Compound	Case	Functional	Average distance between the defect B atom and 3 neighboring C atoms [Å]	Bond length r(F–Si) in the defect centre [Å]
4H-silicon carbide	complex of a B-for-Si substitution and a F-for-C substitution, 4H polytype, charge 0, Cs symmetry	PBEsol at r2SCAN's lattice	1.642	1.661